First-principles data

hexagonal Zr<sub>3</sub>Ru<sub>2</sub>NiGa<sub>3</sub> in P-62m was studied in r²SCAN, where its volume equals 16.4 Å³/atom.
Within r²SCAN, Rh3Ga2Al2 in R-3m is found to have a volume of 14.7 Å³/atom.